an O vacancy near the interface of SiO2 on Si(001), 0.0 Å into the Si from interface 1, total charge 0, reaction: among the atoms of Si-Si + HCl, a step that breaks Si-Si and Cl-H and forms Si-H, Si-H and Si-Cl by HSE (remark: one path at one site in one model; not checked against measurements) => energy change of the reaction (products minus reactants) 0.63 eV
N vacancy near the interface of a Si<sub>3</sub>N<sub>4</sub> layer on the polar faces of Al<sub>0.25</sub>Ga<sub>0.75</sub>N, 3.3 Å into the Al0.25Ga0.75N from interface 2, the N face, (000-1), of Al0.25Ga0.75N against Si3N4, total charge +2, reaction: H in the N vacancy → the vacancy + H on a nearby anion by HISS (remark: one path at one site in one model; not checked against measurements) => energy change of the reaction (products minus reactants) -0.45 eV
Si3≡C• dangling bond near the SiO<sub>2</sub>/4H-SiC polar-face interfaces, model 3, 0.8 Å into the 4H-SiC from interface 2, the C face, (000-1), of 4H-SiC against SiO2, total charge +1, reaction: C-H + H in a bond of the channel → bare C + H2 by r²SCAN (remark: one path at one site in one model; the bonds that change differ from those named; a lower spin state wasn't relaxed; the same calculation in HSE06 missed its lab check) => energy change of the reaction (products minus reactants) 1.75 eV
Si dangling bond back-bonded to two O atoms and one Si atom near the SiO<sub>2</sub>/Si<sub>0.75</sub>Ge<sub>0.25</sub>(110) interface (Si<sub>0.75</sub>Ge<sub>0.25</sub> strained to Si), 1.4 Å into the amorphous SiO2 from interface 1, total charge 0, reaction: Si-H + NH3 → Si-NH2 + H2 by HISS (remark: one path at one site in one model; an end point may not be fully relaxed; the path dips below its start; not checked against measurements) => energy change of the reaction (products minus reactants) -0.01 eV
a C dangling bond (backed by three Si) near the interface of Al2O3 on 4H-SiC(0001), 0.9 Å into the 4H-SiC from interface 2, the C face, (000-1), of 4H-SiC against Al2O3, total charge 0, reaction: C-H → bare C + H on a nearby anion by HSE (remark: one path at one site in one model; this method missed its lab check) => energy change of the reaction (products minus reactants) 3.07 eV
Ga dangling bond with two As and one O back-bond near the Al<sub>2</sub>O<sub>3</sub>/cation-terminated In<sub>0.5</sub>Ga<sub>0.5</sub>As(001) interface, 0.5 Å into the In0.5Ga0.5As from interface 1, the upper cation-terminated (001) face of In0.5Ga0.5As against Al2O3, total charge 0, reaction: among the atoms of Ga• + HCl, a step that breaks As-In, In-O, O-Al and Cl-H and forms In-O, In-Cl, Ga-H and Al-O by RPBE (remark: one path at one site in one model; an end point may not be fully relaxed; the reactants have a lower arrangement; not checked against measurements) => energy change of the reaction (products minus reactants) -0.02 eV
an O vacancy near the interface of HfO2/SiO2 on Si0.75Ge0.25(001) strained to Si, 2.6 Å into the amorphous SiO2 from interface 1, the upper (001) face of Si0.75Ge0.25 against SiO2, total charge 0, reaction: among the atoms of Si-Si + HF, a step that breaks F-H and forms Hf-O, O-Hf, Si-H and Si-F by RPBE (remark: one path at one site in one model; the reactants have a lower arrangement; not checked against measurements) => energy change of the reaction (products minus reactants) -3.54 eV
near-interface Ga dangling bond with three N back-bonds at SiO<sub>2</sub> on both polar faces of GaN, 0.7 Å into the GaN from interface 1, the Ga face, (0001), of GaN against SiO2, total charge 0, reaction: among the atoms of Ga-H + H′2, a step that breaks Ga-O, Ga-H and H-H and forms Ga-H and H-H by HSE (remark: one path at one site in one model; the products have a lower arrangement; not checked against measurements) => energy change of the reaction (products minus reactants) 0.57 eV